First-principles data

r²SCAN+D4 predicts that a neutral copper monovacancy (VCu) (site 4 of 4) in AgCu8In3 (P3m1, no. 156) (pure-element reservoirs, 36-atom supercell) (remark: doubtful: it includes the strain energy of another functional's geometry) has a defect formation energy of 0.94 eV. vdW-DF2 predicts that Mg4SnTe2Se3 (Cm) (remark: doubtful) has a hole mass (harmonic mean over directions) of 1.042 m_e. HSE predicts that a Rh2O3(II)-type gallia(010) slab (slab thickness = 5.0 Å) has an electron affinity of 4.63 eV. In experiments on Ga2O3 (C2/m), the electron affinity is 4 eV. MS1 predicts that ScPd4ZnIn2 (Immm, no. 71) has a density of states within about 0.4 eV of the Fermi level of 0.348 states/eV per atom.